{"compound": "α-cristobalite SiO2 (101) bearing 2.4 Me3SiO groups/nm² and 2.4 OH/nm²", "system": "reaction O-H* + InMe3 → O-InMe2* + CH4 (first ligand exchange), in-plane supercell area of 1.63 nm²", "method": "RPBE//r2SCAN+rVV10", "remark": "r2SCAN+rVV10 missed its lab check on barriers", "energy barrier relative to the adsorbed reactants [eV]": 0.64, "energy of the transition state with respect to the infinitely separated reactants [eV]": 1.98, "Ea,rev (from adsorbed products) [eV]": 1.40, "overall Ea (max. rise from any state to a later state, incl. desorption) [eV]": 1.98}